First-principles data

Compound	Case	Method	Remark	Result
amorphous SiO<sub>2</sub> with a surface OH density of 4.1 nm⁻²	band of the O-H stretch of hydrogen-bonded OH bonded to Si (the higher in wavenumber of 2 such; one mode per cell) at the reacting site before the step O-H* + O-SiH3* → (O)2SiH2* + H2 (earlier: SiH3(NiPr2) binds at O-H and loses NiPr2 as HNiPr2), 1.5 nm² cell	r2SCAN+rVV10	one small patch, and a learned potential made the glass	mean internuclear distance r of the bonds taking part in the stretch 0.968 Å; bond-projected interatomic force constant in Cartesian coordinates 46.3 eV/Å²; H···O hydrogen-bond length 2.00 Å
(2×1) reconstruction of clean Si(001)	band of the Si-H stretch of SiH bonded to three Si (one mode per cell) at the reacting site after the step SiH3CH3(g) → SiH2CH3* + H* (at the two atoms of one dimer (bare Si and bare Si)), 2.4 nm² cell	rev-vdW-DF2	the product may have lower forms	mean internuclear distance r of the bonds taking part in the stretch 1.507 Å